According to HSE, a (10-10)-oriented surface of La-Ir-Ni-Zn compound La3IrNi2Zn3 (P-62m) (film 6.2 angstroms in thickness) has a WF of 2.65 eV.

At the rev-vdW-DF2 level, a (110)-oriented surface of Ir-Cu-Al compound Ir4CuAl5 (P4/mmm) (film 4.2 angstroms in thickness) shows a WF of 5.25 eV.

According to MS1, a (101)-oriented surface of rhodium silicide Rh3Si (I4/mcm) (film 4.3 angstroms in thickness) has a WF of 4.85 eV.

According to HISS, a (110)-oriented surface of Mg-Rh-Cu compound Mg3RhCu2 (P4/mmm) (film 4.4 angstroms in thickness) has a WF of 3.39 eV.